{"formula": "aqueous cleavage of the Hf-O bond of Hf(OH)3-OTi(OH)3 (a cluster model of doped or mixed HfO2) by H2O2 (keeping its O-O bond)", "case": "extra explicit waters: 3, etchant: 1 M, path: new group binds to the metal first", "xc": "ωB97M-V/SMD//B3LYP-D4", "remark": "this method missed its lab check; includes the metal's uptake of water; the metal may hold too few waters; forms with a further bridge, which can be much lower, were left out", "Gibbs energy change ΔG for forming the prereaction complex from the separated reactants at 25 °C [kJ mol⁻¹]": -55.7, "free energy of TS1 with respect to the isolated reactants at 25 °C (Hf–O formation with 2 H transfers) [kJ mol⁻¹]": 0.1, "ΔG(INT1) at 25 °C relative to separated reactants (scissile bond intact, incoming non-water ligand coordinated to the metal) [kJ mol⁻¹]": -60.8, "ΔG(TS2) vs. separated reactants (Hf–O formation, 2 H transfers, 25 °C) [kJ mol⁻¹]": -11.4, "G(INT2) − G(separated reactants) at 25 °C (bond intact, new non-aqua ligand on the metal) [kJ mol⁻¹]": -44.7, "free energy of the third transition state (Hf-O bond breaking) with respect to the isolated reactants at 25 °C [kJ mol⁻¹]": 9.9}
{"formula": "aqueous Ge-H scission on germanium (GeH(GeH3)2-H cluster) with F⁻ as the etching species", "case": "reactants plus 3 explicit H2O, etchant conc. 1 M, direct non-adduct route", "xc": "DLPNO-CCSD(T)/CBS//B3LYP-D4 plus ωB97M-V/SMD solvation", "remark": "this method missed its lab check", "Gibbs energy change ΔG for forming the prereaction complex from the separated reactants at 25 °C [kJ mol⁻¹]": 35.9, "activation free energy ΔG‡ for Ge–H scission with Ge–F bond formation and H transfer at 25 °C (referenced to infinitely separated reactants) [kJ mol⁻¹]": 192.9, "G(product complex) − G(separated reactants) at 25 °C [kJ mol⁻¹]": 70.1}
{"formula": "the aqueous cleavage of the Si-C bond of Si(OH)F2-CH2SiH3 (a cluster model of SiC or SiCO) by HF", "case": "3 further explicit waters, etchant at 1 mol/L, associative path", "xc": "r2SCAN-D4/SMD//B3LYP-D4", "remark": "this method missed its lab check", "Gibbs energy change ΔG for forming the prereaction complex from the separated reactants at 25 °C [kJ mol⁻¹]": 16.3, "free energy of TS1 with respect to the isolated reactants at 25 °C (Si–F formation with 2 H transfers) [kJ mol⁻¹]": 45.0, "ΔG(separated reactants → intermediate adduct) at 25 °C [kJ mol⁻¹]": 19.7, "relative free energy of TS2 at 25 °C (Si-C cleavage and H transfer, separated reactants taken as zero) [kJ mol⁻¹]": 131.0, "G(product complex) − G(separated reactants) at 25 °C [kJ mol⁻¹]": -62.7}
{"formula": "Si–N bond cleavage by aqueous HF2⁻ in the silicon nitride cluster model Si(NH2)F2-NH2", "case": "3 additional explicit water molecules, 1 M etchant, associative mechanism", "xc": "DLPNO-CCSD(T)/CBS//B3LYP-D4 plus ωB97M-V/SMD solvation", "remark": "this method missed its lab check", "Gibbs energy change ΔG for forming the prereaction complex from the separated reactants at 25 °C [kJ mol⁻¹]": 28.2, "G_rel of the 1st TS (forming Si–F bond, 25 °C, zero at separated reactants) [kJ mol⁻¹]": 42.6, "Gibbs free energy of the first intermediate (adduct) relative to the separated reactants at 25 °C [kJ mol⁻¹]": -2.5, "ΔG(TS2, 2 H transfers) vs. separated reactants at 25 °C [kJ mol⁻¹]": 7.9, "relative free energy at 25 °C of the adduct formed as the second intermediate, with the sum of the isolated reactants set to zero [kJ mol⁻¹]": -40.4, "G(TS3, Si-F forming) − G(separated reactants) at 25 °C [kJ mol⁻¹]": -8.3}
{"formula": "aqueous oxidation of the Si-H bond of Si(OSiH3)(SiH3)(OH)-H (a cluster model of silicon with oxygen) by HO2⁻", "case": "explicit solvation by 3 extra waters, 1 molar etchant, oxidation in more than one elementary step", "xc": "LC-ωPBE-D3(BJ)/SMD//B3LYP-D4", "remark": "this method missed its lab check", "Gibbs energy change ΔG for forming the prereaction complex from the separated reactants at 25 °C [kJ mol⁻¹]": -15.8, "G_rel of the 1st TS (forming Si–O bond, 25 °C, zero at separated reactants) [kJ mol⁻¹]": 27.0, "ΔG(separated reactants → intermediate adduct) at 25 °C [kJ mol⁻¹]": -0.4, "relative Gibbs energy of TS2 at 25 °C (forming H–O, breaking Si–H and O–O, separated reactants = 0) [kJ mol⁻¹]": 64.4, "G(product complex) − G(separated reactants) at 25 °C [kJ mol⁻¹]": -460.2}
{"formula": "the aqueous cleavage of the Si-O bond of SiF3-OSi(CH3)3 (a cluster model of a silylated oxide or low-k film) by HF2⁻", "case": "3 further explicit waters, etchant at 1 mol/L, associative path", "xc": "LC-ωPBE-D3(BJ)/SMD//B3LYP-D4", "remark": "this method missed its lab check", "Gibbs energy change ΔG for forming the prereaction complex from the separated reactants at 25 °C [kJ mol⁻¹]": 34.7, "Gibbs free energy of the first intermediate (adduct) relative to the separated reactants at 25 °C [kJ mol⁻¹]": -6.2, "ΔG(TS2) vs. separated reactants (Si–F formation, 4 H transfers, 25 °C) [kJ mol⁻¹]": 25.1, "relative free energy at 25 °C of the adduct formed as the second intermediate, with the sum of the isolated reactants set to zero [kJ mol⁻¹]": -22.9, "free energy of the third transition state (Si-O bond breaking) with respect to the isolated reactants at 25 °C [kJ mol⁻¹]": 5.8, "G(product complex) − G(separated reactants) at 25 °C [kJ mol⁻¹]": -18.1}
{"formula": "F⁻ attack on a GeCl2(OH)-OGeH3 cluster representing GeO2 with Ge–O bond rupture in aqueous medium", "case": "3 additional explicit water molecules, 1 M etchant, associative mechanism", "xc": "ωB97M-V/C-PCM//B3LYP-D4", "remark": "this method missed its lab check", "Gibbs energy change ΔG for forming the prereaction complex from the separated reactants at 25 °C [kJ mol⁻¹]": 18.1, "G_rel of the 1st TS (forming Ge–F bond, 25 °C, zero at separated reactants) [kJ mol⁻¹]": 21.9, "Gibbs free energy of the first intermediate (adduct) relative to the separated reactants at 25 °C [kJ mol⁻¹]": -21.0, "ΔG_TS2 relative to the free reactants (Ge-O bond forming, T = 25 °C) [kJ mol⁻¹]": -9.5, "relative free energy at 25 °C of the adduct formed as the second intermediate, with the sum of the isolated reactants set to zero [kJ mol⁻¹]": -19.4, "G(TS3, 3 H transfers) − ΣG(isolated reactants) at 25 °C [kJ mol⁻¹]": 13.2}
{"formula": "Si–N bond cleavage by HF together with H3O⁺ in the silicon nitride cluster model Si(NHSiH3)2(OH)-NHSiH3 in aqueous solution", "case": "associative reaction path, 1 M etchant as a preformed complex, 3 added explicit waters", "xc": "LC-ωPBE-D3(BJ)/SMD//B3LYP-D4", "remark": "this method missed its lab check", "Gibbs energy change ΔG for forming the prereaction complex from the separated reactants at 25 °C [kJ mol⁻¹]": 8.7, "free energy of TS1 with respect to the isolated reactants at 25 °C (Si–F formation with 2 H transfers) [kJ mol⁻¹]": 32.8, "Gibbs free energy of the first intermediate (adduct) relative to the separated reactants at 25 °C [kJ mol⁻¹]": -12.5, "relative free energy of the second transition structure (H transfer) at 25 °C, with the sum of the isolated reactants set to zero [kJ mol⁻¹]": -14.5, "relative free energy at 25 °C of the adduct formed as the second intermediate, with the sum of the isolated reactants set to zero [kJ mol⁻¹]": -30.5, "free energy of the third transition state (Si-N bond breaking) with respect to the isolated reactants at 25 °C [kJ mol⁻¹]": -3.0}
{"formula": "aqueous-phase oxidation of GeH3-H at the Ge-H bond by the HO2⁻ anion", "case": "one-step oxidation, [etchant] = 1 M, 3 extra explicit H2O", "xc": "ωB97M-V/SMD//B3LYP-D4", "remark": "this method missed its lab check", "Gibbs energy change ΔG for forming the prereaction complex from the separated reactants at 25 °C [kJ mol⁻¹]": 17.1, "G(product complex) − G(separated reactants) at 25 °C [kJ mol⁻¹]": -339.1}
{"formula": "aqueous cleavage of the Hf-O bond of Hf(OH)3-OTi(OH)3 (a cluster model of doped or mixed HfO2) by HF2⁻", "case": "extra explicit waters: 3, etchant: 1 M, path: new group binds to the metal first", "xc": "ωB97M-V/C-PCM//B3LYP-D4", "remark": "this method missed its lab check; includes the metal's uptake of water; the metal may hold too few waters; forms with a further bridge, which can be much lower, were left out", "Gibbs energy change ΔG for forming the prereaction complex from the separated reactants at 25 °C [kJ mol⁻¹]": -34.2, "ΔG(INT1) at 25 °C relative to separated reactants (scissile bond intact, incoming non-water ligand coordinated to the metal) [kJ mol⁻¹]": -124.1, "ΔG_TS2 relative to the free reactants (Hf-F bond forming, T = 25 °C) [kJ mol⁻¹]": -69.0, "G(INT2) − G(separated reactants) at 25 °C (bond intact, new non-aqua ligand on the metal) [kJ mol⁻¹]": -164.6, "G(TS3, 3 H transfers) − ΣG(isolated reactants) at 25 °C [kJ mol⁻¹]": -86.1, "third-intermediate free energy relative to infinitely separated reactants (non-water ligand added to the metal, bond still intact, T = 25 °C) [kJ mol⁻¹]": -129.7}
{"formula": "H2SO4-induced splitting of Ti(OH)3-OTi(OH)3 (TiO2 model cluster) at its Ti–O bond under aqueous conditions", "case": "1 M pre-complexed etchant, +3 explicit H2O, new metal-ligand bond forms first", "xc": "PBE0-D3(BJ)/SMD//B3LYP-D4", "remark": "this method missed its lab check; includes the metal's uptake of water; the metal may hold too few waters; forms with a further bridge, which can be much lower, were left out", "Gibbs energy change ΔG for forming the prereaction complex from the separated reactants at 25 °C [kJ mol⁻¹]": -20.6, "G_rel of the 1st TS (forming Ti–O bond, 25 °C, zero at separated reactants) [kJ mol⁻¹]": 19.7, "G_rel of the intermediate after coordination of a new non-water ligand to the metal and before bond cleavage (25 °C, reference: separated reactants) [kJ mol⁻¹]": -24.6, "G(product complex) − G(separated reactants) at 25 °C [kJ mol⁻¹]": -12.0}
{"formula": "aqueous cleavage of the Hf-O bond of Hf(OH)3-OAl(OH)2(H2O) (a cluster model of doped or mixed HfO2) by acid hydrolysis with H3O⁺", "case": "extra explicit H2O: 3, etchant: 1 mol/L, reaction type: hydrolysis", "xc": "PBE0-D3(BJ)/SMD//B3LYP-D4", "remark": "this method missed its lab check; includes the metal's uptake of water; the metal may hold too few waters; forms with a further bridge, which can be much lower, were left out", "Gibbs energy change ΔG for forming the prereaction complex from the separated reactants at 25 °C [kJ mol⁻¹]": -81.3, "Gibbs free energy of activation for Hf–O bond cleavage at 25 °C relative to the separated reactants [kJ mol⁻¹]": -32.4, "G(product complex) − G(separated reactants) at 25 °C [kJ mol⁻¹]": -65.9}